* H-terminated Si(001)-(2×1) under −3.0% biaxial strain, neutral As atom on Si's site, lateral cell area of 2.22 nm²: HSE06-D3(BJ)//r2SCAN+rVV10 (remark: r2SCAN+rVV10 missed its lab check; its electronic state is in doubt) energy change on moving the atom from the ninth to the sixth layer 0.02 eV, segregation energy from the ninth atomic layer to the top atomic layer, with that site's H gone to the gas as ½ H2 (negative if favourable) -0.88 eV
* Cl-covered Si(001)-2×1, neutral Ge atom on Si's site, 2.36 nm² cell: rev-vdW-DF2//r2SCAN+rVV10 (remark: r2SCAN+rVV10 missed its lab check) energy change on moving the atom from the ninth to the sixth layer 0.00 eV